{"formula": "GeSnSi₂O₈", "sg": "Immm, #71", "xc": "DFT-r2SCAN", "remark": "doubtful: it includes the strain energy of another functional's geometry", "mixing enthalpy with respect to Immm GeSi₃O₈ and Immm GeSn₃O₈ [meV per atom]": 79.75}